Calculations on In1 Se3 Y1 [R3m] with DFT (LDA) yield an E_form of -1.18 eV per atom. Calculations on Sc3SiS2 [Immm] with DFT-r2SCAN yield a volume per atom of 18.7 Å³ per atom. Calculations on Nb1 Rh2 Zn1 [I4/mmm] with PET-OMat-S (machine-learned potential) yield a bulk modulus K of 203 GPa. Calculations on Sb4Ta2O11 [P-1] (-1.5% biaxial strain in the (001) plane) with DFT-r2SCAN yield a direction-averaged hole mass m_h (harmonic mean) of 2.517 m₀, an energy relative to the unstrained structure of 4.069 meV atom⁻¹ and a ⟨σ_∥⟩ (tension positive) of -2.744 GPa. Calculations on O6 S2 Sm6 Te1 [P3̄1m] with DFT-PBEsol yield an a-axis length of 6.722 Å, a lattice parameter c of 6.860 Å, a density of 7.361 g/cm3 and an average nearest-neighbor distance ⟨d_NN⟩ of 2.408 Å. With DFT-r2SCAN, we obtain for Mg3Be3Se5Te [P3m1] an electron band mass of 0.39 m₀. With DFT-r2SCAN, we obtain for As4 Ga2 Mg1 Sr2 [C2/m] a min. Mg–1NN distance of 2.767 Å and a maximum first-shell Mg–neighbour separation r_max of 3.309 Å. Calculations on K1 Sb1 Sr1 [P6₃/mmc] with DFT-HSE06 yield a theoretical band gap of 1.04 eV.